| compound | method | result |
|---|---|---|
| CuInS2, doped with 10^16 cm⁻³ Zn, grown at 950 °C with anion share 1 and copper share 1 | VASP (PBEsol with hybrid band edges) | log10 of the holes per cm³ 18.08; log10 of the compensating charge per cm³ 19.64; log10 of the solubility per cm³ 21.26; supersaturation -1.33 eV |
| GaAs, doped with 10^19.12 cm⁻³ Zn, grown at 1000 °C with anion share 0.45 | HSE (33% exact exchange) defect energies in mass action | log10 of the holes per cm³ 19.12; log10 of the compensating charge per cm³ 14.28 |
| Ge, doped with 10^20.16 cm⁻³ Ga, grown at 900 °C | HSE (25% exact exchange in Si, 33% in Ge) defect energies with mass action | log10 of the holes per cm³ 20.16; supersaturation -0.418 eV |
| MoS2 containing 10^18 P atoms/cm³, grown at 635 °C and anion richness 0.65 (0 = anion-poor, 1 = anion-rich) | HSE06 defect energies in mass action | log10 of the holes per cm³ 16.81; log10 of the solubility per cm³ 17.07; supersaturation 0.299 eV |
| Si, doped with 10^19.8 cm⁻³ Ga, grown at 900 °C | VASP (PBEsol with hybrid band edges) | log10 of the holes per cm³ 19.80; acceptor level 0.0431 eV; supersaturation 0.155 eV |
| solid solution of 50 mol% ZnTe in CdTe, Li-doped at a level of 10^20.6 cm⁻³, grown under hydrogen (10^0 bar, 1000 °C, anion share 1) and thermally annealed at 600 °C | HSE (33% exact exchange) defect energies in mass action | log10 of the holes per cm³ 19.53; log10 of the compensating charge per cm³ 19.87; log10 of the solubility per cm³ 20.84; supersaturation -0.0384 eV |
| WSe2, doped with 10^20.65 cm⁻³ Nb, grown at 1100 °C with anion share 0.8 and 10^−3 bar of hydrogen, annealed at 775 °C | VASP (PBEsol with hybrid band edges) | log10 of the holes per cm³ 20.65; acceptor level 0.139 eV; log10 of the solubility per cm³ 20.78; supersaturation -0.0862 eV |
| beryllium-doped GaAs with a dopant concentration of 10^20.7 cm⁻³, annealed at 550 °C after growth at 1000 °C, an anion share of 0.69 and a hydrogen partial pressure of 10^−1 bar | Our DFT code (r2SCAN) | log10 of the holes per cm³ 20.70; acceptor level 0.0202 eV; supersaturation -0.0282 eV |
| beryllium-doped GaP with a dopant concentration of 10^17.05 cm⁻³, annealed at 500 °C after growth at 700 °C, an anion share of 0.45 and a hydrogen partial pressure of 10^−2 bar | VASP (PBEsol with hybrid band edges) | log10 of the holes per cm³ 17.03; log10 of the compensating charge per cm³ 12.78; supersaturation -0.690 eV |
| MoSe2 containing 10^17.6 Nb atoms/cm³, grown at 1100 °C and anion richness 0.65 (0 = anion-poor, 1 = anion-rich) | VASP (PBEsol) | log10 of the holes per cm³ 17.42; acceptor level 0.0840 eV; log10 of the solubility per cm³ 21.17; supersaturation -1.55 eV |
| 4H-SiC grown at T = 1950 °C with anion share 0.3 and doped with Al to 10^20.5 cm^-3 | Our DFT code (r2SCAN) | log10 of the holes per cm³ 20.50; acceptor level 0.160 eV; supersaturation 0.173 eV |
| BAs containing 10^18.6 Be atoms/cm³, grown at 900 °C and anion richness 0.4 (0 = anion-poor, 1 = anion-rich) | HSE (25% exact exchange, 33% in cubic BN) defect energies in mass action | log10 of the holes per cm³ 18.51; supersaturation -0.208 eV |
| CuGaSe2, doped with 10^18.8 cm⁻³ Be, grown at 650 °C with anion share 1 and copper share 1 | HSE (33% exact exchange) defect energies with mass action | log10 of the holes per cm³ 19.15; log10 of the compensating charge per cm³ 16.75; supersaturation -0.336 eV |
| solid solution of 40 mol% AlSb in GaSb, Zn-doped at a level of 10^19.35 cm⁻³, grown under hydrogen (10^−4 bar, 695 °C, anion share 0.75) and thermally annealed at 350 °C | Our DFT code (r2SCAN) | log10 of the holes per cm³ 19.35; log10 of the solubility per cm³ 20.73; supersaturation -0.738 eV |
| GaAs, doped with 10^19.6 cm⁻³ Be, grown at 900 °C with anion share 0.53 | Our DFT code (r2SCAN) | log10 of the holes per cm³ 19.60; acceptor level 0.0202 eV; log10 of the solubility per cm³ 20.73; supersaturation -0.642 eV |
| SiGe:Ga (35% Ge, N_Ga = 10^19.5 cm⁻³, T_growth = 900 °C) | HSE (25% exact exchange in Si, 33% in Ge) defect energies with mass action | log10 of the holes per cm³ 19.50; log10 of the solubility per cm³ 20.07; supersaturation -0.277 eV |
| CuI containing 10^15 Li atoms/cm³, grown at 200 °C and anion richness 1 (0 = anion-poor, 1 = anion-rich) | VASP (PBEsol with hybrid band edges) | log10 of the holes per cm³ 19.03; acceptor level 0.150 eV; log10 of the compensating charge per cm³ 16.09; log10 of the solubility per cm³ 21.17; supersaturation -0.579 eV |
| SnS containing 10^18.6 Na atoms/cm³, grown at 400 °C and anion richness 1 (0 = anion-poor, 1 = anion-rich) | Our DFT code (r2SCAN) | log10 of the holes per cm³ 19.79; supersaturation -0.348 eV |
| WS2 containing 10^20.7 Ta atoms/cm³, grown at 1100 °C and anion richness 0.6 (0 = anion-poor, 1 = anion-rich) | Our DFT code (r2SCAN) | log10 of the holes per cm³ 20.70; supersaturation -0.0937 eV |
| CuInSe2, doped with 10^20.7 cm⁻³ Zn, grown at 550 °C with anion share 1 and copper share 1 | VASP (PBEsol) | log10 of the holes per cm³ 20.84; acceptor level 0.0386 eV; supersaturation -0.139 eV |
| CuI, doped with 10^15.1 cm⁻³ S, grown at 200 °C with anion share 0.86 | VASP (PBEsol with hybrid band edges) | log10 of the holes per cm³ 18.80; log10 of the compensating charge per cm³ 16.29; log10 of the solubility per cm³ 16.95; supersaturation -0.0872 eV |
| C-doped GaP (10^17.5 cm⁻³) grown at 1000 °C with an anion share of 0 | Our DFT code (r2SCAN) | log10 of the holes per cm³ 17.45; acceptor level 0.0392 eV; log10 of the solubility per cm³ 16.95; supersaturation 0.154 eV |
| Si, doped with 10^19.58 cm⁻³ Ga and 10^20 cm⁻³ Sn, grown at 1200 °C with 10^0 bar of hydrogen | HSE (25% exact exchange in Si, 33% in Ge) defect energies with mass action | log10 of the holes per cm³ 19.58 |
| B-doped Si (10^16 cm⁻³) grown at 1200 °C | Our DFT code (r2SCAN) | log10 of the holes per cm³ 16.00; acceptor level 0.0274 eV; supersaturation -1.42 eV |